Within r²SCAN+rVV10, the band of the symmetric N-H stretch of NH2 bonded to Si (3 modes per cell) on amorphous Si3N4 surface terminated with 4.3 NH2 and 4.3 NH groups per nm² (1.2 nm² cell) (remark: such values missed their lab check in r2SCAN+rVV10; one small patch, and a learned potential made the glass) is found to have a harmonic freq. (intensity-weighted avg.) of 3483 1/cm, an anharmonic frequency (Morse estimate) of 3325 1/cm and a vibrational wavenumber in the harmonic approximation with hydrogen exchanged for deuterium of 2520 1/cm.
The reaction Hf-O + NH3 → Hf-NH2 + H-O of one molecule with one Hf-O bond in amorphous phase of HfO2 (at one 2.25 Å bond picked as typical, with the attacked Hf bonded to 6 O, and the leaving O to 3 Hf at angles of 106° and 140° to the bond) was studied in PBE0-D3(BJ) on r²SCAN+rVV10 geometries (remark: barely checked against measurements; a learned potential made the glass; other bonds change too; probably about 0.2 eV too low, to judge by coupled cluster on molecules; the search is unsure in glasses with a metal; the attacked bond doesn't fully break), where its barrier height ΔE‡ relative to the infinitely separated molecule and glass equals 2.38 eV.
Within ωB97M-V//ωB97X-D3(BJ), the MoCl(CO) + Cl⁻ channel of DEA to gaseous MoCl2(CO) (remark: not checked against measurements; a ground state's spin is unsure) is found to have an Eth (thermochemical, 0 K) of 0.00 eV.
An In atom (bonded to 4 O and 1 H; to 5 O without the defect; 2.06 Å from the defect) at an O vacancy holding one H (charge +1; as H on metal; the missing O was bonded to 2 In and 2 Zn; nearest metals In at 1.9 Å, In at 2.4 Å, Zn at 2.8 Å, Zn at 2.8 Å and Zn at 3.0 Å) in amorphous InGaZnO4 (cooled at 270 K/ps) was studied in r²SCAN (remark: such values missed their lab check, which had only other elements; a learned potential made the glass), where its ¹¹⁵In NQCC (C_Q) equals 222 MHz and its quadrupole asymmetry parameter η equals 0.84.
Within B3LYP-D4/C-PCM with no outer waters, [MoO2(C2H4NO2)(OH)(H2O)] dissolved in water (distorted octahedral, singlet, ligand bound by 1 amine N and 1 carboxyl O; ligand, in any protonation state: glycinate) is found to have an O–H bond length of the H with the most positive partial charge of 0.971 Å, a zero-point vibrational energy (ZPVE) of 301.8 kJ mol⁻¹ and a coordination number of Mo of 6.
An O atom (bonded to 2 In and 2 Ga; to 3 In and 1 Ga without the defect; 3.23 Å from the defect) at interstitial H (charge -1; as a hydroxyl; nearest metals Ga at 2.4 Å, Zn at 2.6 Å, Ga at 2.6 Å, Ga at 2.6 Å and In at 2.9 Å) in amorphous In-Ga-Zn-O (In:Ga:Zn = 2:1:1) was studied in r²SCAN (remark: such values missed their lab check; a learned potential made the glass; the structure isn't a minimum in HSE06; metals trap two of the electrons, and in HSE06 such forms are almost never as stable as charge +1; includes a lasting rearrangement of the glass), where its ¹⁷O QCC (C_Q) equals -2.99 MHz and its quadrupole asymmetry parameter η equals 0.23.
Within r²SCAN, the asymmetric 78° grain boundary (1 -2 11)/(6 1 -11) in Os2Al3-type Ru2Al3 is found to have a largest interstitial void radius (void center to nearest nucleus) of 2.11 Å.
An O atom (bonded to 3 In and 1 Zn; 3.33 Å from the defect) at an O vacancy holding two H (charge 0; as two H on metals; the missing O was bonded to 2 In and 2 Zn; nearest metals In at 2.1 Å, Zn at 2.2 Å, Zn at 2.3 Å, In at 2.3 Å and Zn at 3.3 Å) in a-In-Zn-O (cation ratio In:Zn = 2:1) was studied in LAK on r²SCAN geometries (remark: such values missed their lab check; a learned potential made the glass), where its ¹⁷O QCC (C_Q) equals 0.85 MHz.
An ordered monolayer of the thiol C4H10S (R-SH → RS* + ½ H2, R = butyl) on clean Ir(111) was studied in rev-vdW-DF2 (remark: this kind of calculation missed its lab check), where its most stable coverage by energy per molecule (among 3.93, 4.49 and 5.24) equals 3.93 molecules/nm².
Within HSE, C on O's site next to a vacancy of O in β-Ga2O3 in C2/m (charge +1, spin 1/2, on the O site with 3 Ga at a mean 1.91 Å and the O site with 4 Ga at a mean 2.01 Å, about Cs symmetry, nucleus: Ga with 3 O at 1.87 to 1.89 Å and 1 C at 1.94 Å, 1.94 Å from the atom with the most spin) (remark: this charge is never the stable one; the isotropic part lacks core polarization) is found to have a gallium-69 contact hyperfine constant of -115 MHz and a dipolar hyperfine coupling T(⁶⁹Ga) (A∥ = A_iso + 2T) of 11.0 MHz.
a short-circuited metal-ferroelectric-metal capacitor of P4mm PbTiO3(001) with SrO-terminated SrIrO3(001) as the metal (17 cation planes thick, ending in TiO2, cubic perovskite SrIrO3 strained to fit the film, abrupt single-domain model) was studied in HSE06 band edges on the r²SCAN+rVV10 line-up (remark: this method missed its lab check; carriers spilled into the film in r2SCAN+rVV10, so barriers and fields reflect a pinned band edge, not the interface), where its n-type Schottky barrier with polarisation pointing away from the interface equals 1.89 eV, its EC − EF at the interface that the polarisation points towards equals 0.39 eV, its hole injection barrier at the electrode from which the polarization points away equals 0.95 eV and its hole Schottky barrier height with polarization pointing toward the interface equals 2.46 eV.
the elementary step Ta(NH2)Cl3* → Ta(HCl)(NH)Cl2* on the N termination of ε-TaN(10-11) was studied in harmonic transition-state theory on RPBE//rev-vdW-DF2, where its log10 of the forward rate coefficient in s⁻¹ at 200 °C equals -0.6, its log10 of the forward rate coefficient in s⁻¹ at 300 °C equals 1.9, its log10 of the forward rate coefficient in s⁻¹ at 400 °C equals 3.6 and its log10 of the reverse rate constant in s⁻¹ at 300 °C equals 7.4.
SiHF2 on Mo(321) was studied in RPBE//rev-vdW-DF2 (remark: the same calculation in rev-vdW-DF2 missed its lab check), where its formation energy (gas-phase references: HF, SiH4, H2) equals -3.66 eV.
The reaction [C2H5O]* + MoOCl4 → Cl* + [C2H5O]MoOCl3 at a full inhibitor layer of ethanol (bound by EtOH + OH* → C2H5O* + H2O; 5.4 per nm²), less one molecule per cell, on amorphous Al2O3 surface bearing 7.2 OH groups per nm² (1.11 nm² cell) was studied in rev-vdW-DF2//r²SCAN+rVV10 (remark: not checked against measurements; one patch of a glass that a learned potential made; the slab has a lower form), where its overall energy change of reaction from isolated reactants to isolated products equals 0.48 eV.
A neutral In atom on Al's site in H-covered AlN(0001)-2×2 with N adatoms (1.00 nm² cell) was studied in r²SCAN+rVV10 (remark: its k-points omit Γ, so the gap may be too wide), where its highest occupied level of the slab (with In in the third atomic layer, relative to vacuum) equals -6.32 eV, its lowest unoccupied level of the slab (with In in the third atomic layer, relative to vacuum) equals -2.23 eV, its highest occupied level of the slab (with In in the fifth atomic layer, relative to vacuum) equals -6.33 eV and its lowest unoccupied level of the slab (with In in the fifth atomic layer, relative to vacuum) equals -2.02 eV.
Within B2GP-PLYP-D3(BJ)//ωB97X-D3(BJ), gaseous GaF(OH)2 (name: fluorodihydroxogallium) (remark: not checked against measurements) is found to have a vertical ionization energy of 12.15 eV, an adiabatic ionization energy of 11.37 eV, a vertical first electron affinity of 0.10 eV, an adiabatic electron affinity (EA_a) of 0.90 eV and a vertical detachment energy of the anion of 2.32 eV.